At the optB86b-vdW level, the yttrium selenide Y4Se7 (space group P-4b2, #117) shows an E_f of -1.8 eV per atom.
According to DFT-HSE06, Zn2GeS4 (space group I-4, #82) has an E_f of -0.7 eV per atom.